Computed values

Formula & Symmetry & Functional & Remark & Formation enthalpy [eV/atom] \\
\hline
ordered Al$_{0.5}$In$_{0.5}$GaS$_2$Se & P1 & vdW-DF2 & - & -0.81 \\
WRh$_3$ & P6$_3$/mmc, hexagonal & DFT (LDA) & - & -0.31 \\
HfSe$_2$Br$_2$ & P$\bar{1}$, triclinic & PET-OMAD-S+D3(BJ) (machine-learned potential) & - & -1.23 \\
KInAg$_2$F$_4$ & Pm, monoclinic & DFT (PBEsol) & - & -1.64 \\
ZrGe$_4$SiN$_8$ & R3m, rhombohedral & PET-OMat-S (machine-learned potential) & - & -0.27 \\
LiAg$_3$TiSe$_4$ & P$\bar{4}$3m, cubic & SevenNet-l3i5+D3(BJ) (machine-learned potential) & - & -0.54 \\
MgLu$_2$SnO$_6$ & R$\bar{3}$, rhombohedral & hybrid DFT (HSE06) & doubtful: it includes the strain energy of another functional's geometry & -2.86 \\
Ca$_2$Pt$_2$Sn & Immm, orthorhombic & TPSS & doubtful: it includes the strain energy of another functional's geometry & -0.88 \\
TiZrSn$_2$Sb$_2$ & P4mm, tetragonal & DFT (PBEsol) & - & -0.44 \\
CsRbLiBi & P2$_1$/m, monoclinic & DFT (r2SCAN) & - & -0.56 \\
Ba$_2$MgCd$_3$Ge$_4$ & C222, orthorhombic & DFT (r2SCAN) & - & -0.46 \\
SnTaS$_3$Se & P3m1, trigonal & r2SCAN+rVV10 & - & -0.82 \\
NaAlNH & P6$_3$mc, hexagonal & hybrid DFT (HSE06) & - & -0.72 \\
TiNi$_2$Al & P6$_3$/mmc, hexagonal & SevenNet-0 (machine-learned potential) & - & -0.61 \\
CsK$_2$Au$_3$ & P4/mmm, tetragonal & DFT (r2SCAN) & - & -0.33 \\
HfTiIr2Ag2Ga2 & P-4m2 & hybrid DFT (HSE06) & - & -0.46 \\
SnMgSe2 & P63mc & rVV10 & - & -0.77 \\
Cd$_2$HgS$_2$Te & Imm2, orthorhombic & revTPSS & doubtful: it includes the strain energy of another functional's geometry & -0.35 \\
Bi$_2$GeO$_5$ & Cmc2$_1$, orthorhombic & DFT (r2SCAN) & - & -1.53 \\
Th$_2$NAsO & P3m1, trigonal & SevenNet-0 (machine-learned potential) & - & -2.31 \\
MgCdZnS3 & R3m & DFT (r2SCAN) & - & -1.14 \\
W$_2$GeC & P6$_3$/mmc, hexagonal & vdW-DF2 & - & 0.31 \\
LuIn$_3$GaN$_5$ & R3m, rhombohedral & r2SCAN+rVV10 & - & -0.53 \\
Mg$_2$Cd$_2$STe$_3$ & Cm, monoclinic & PET-OMAD-S (machine-learned potential) & - & -0.68 \\